## WMo2Si6 (C222), (001) slab, film thickness 19.9 Å
DFT-LDA results
calculated band-gap energy: 0.00 eV

## rock-salt PbTe (Fm-3m), (110) surface, 13.7 Å film
r2SCAN+rVV10 results
electron affinity: 3.92 eV
lab value: PbTe (cubic, Fm-3m): electron affinity = 4.6 eV (298 K)

## TiSiO4 (C2), Hf substituting for Ti, 1 in 6
DFT (PBEsol) results
remark: doubtful
energy of substitution: -0.46 eV

## MoSiC2 (P-4m2), P_Mo center, 1 out of 8
r2SCAN meta-GGA results
DOS within ~0.4 eV of EF: 0.594 states/eV per atom

## Ta2PdS6 (C2/m), sheet, 1 layer
rev-vdW-DF2 results
mean distance to the closest neighbouring atom: 2.410 Å
vertical distance between the top and bottom atoms: 3.677 Å
unit-cell parameter a: 3.260 Å
cell parameter along the b axis: 18.17 Å

## diamond (carbon), (111) slab, d_slab = 12.3 Å, hydrogen termination
HSE06 hybrid DFT results
calculated band-gap energy: 3.32 eV
lab value: bulk C (diamond, Fd-3m): band gap = 5.4 eV (300 K)

## ordered Ge0.5Si0.5O2 (P2_12_12), Bi_Ge center, 1 out of 4
DFT (PBE) results
energy of substitution: 4.54 eV

## PbSi2N4 (Cc)
DFT (PBE) results
unit-cell parameter a: 6.719 Å
cell parameter along the b axis: 10.16 Å
unit-cell edge length c: 5.906 Å
mass density: 6.255 g/cc
mean distance to the closest neighbouring atom: 1.791 Å
conventional unit cell angle β: 122.7 deg

## FeMoSi2 (P2_1)
DFT (PBE) results
DOS within ~0.2 eV of EF: 0.763 states/eV per atom
spin polarisation near the Fermi level: 3.75 %
maximum local spin moment: 0.477 μ_B

## HfGeTe4 (Cmc2_1), (110) slab, film thickness 3.8 Å
DFT (PBE) results
mean distance to the closest neighbouring atom: 2.695 Å
separation of the film's two opposite outermost atomic planes: 4.444 Å
minimum nearest-neighbour distance: 2.622 Å

## TiMoPd2Si4 (P4/mmm), Li_Pd center (next to 2 Pd, 8 Si and 4 Ti), 1 out of 8
DFT (PBEsol) results
unit-cell parameter a: 4.104 Å
unit-cell edge length c: 6.549 Å
mean dopant–neighbour distance over the 14 closest atoms: 2.813 Å
per-atom volume change ΔV/V0: -0.066 %

## ordered Ga0.8Al0.2P (I-4m2), (100) slab, film thickness 7.8 Å
DFT-LDA results
remark: doubtful: it includes the strain energy of another functional's geometry
surface formation energy: 0.99 J/m^2

## Sb2Te3 (diantimony tritelluride) (Immm), (100) slab, film thickness 8.6 Å
DFT (PBEsol) results
remark: doubtful: the cells may differ in a second way, such as a distortion that only some of them made, so their differences needn't come from the stated change
DOS within ~0.2 eV of EF: 0.442 states/eV per atom

## BaPtSb (P-6m2), Fe_Pt center, 1 out of 8
WC results
DOS within ~0.4 eV of EF: 0.569 states/eV per atom
spin polarisation near the Fermi level: -13.97 %
net spin magnetisation per cell: 3.319 μ_B
maximum local spin moment: 2.941 μ_B

## PtPdSe2S2 (P2_1/c), (001) slab, film thickness 8.4 Å
TPSS results
E_vac − E_VBM: 4.75 eV

## BN (Fmm2), sheet, 3 layers
rev-vdW-DF2 results
E_vac − E_VBM: 5.88 eV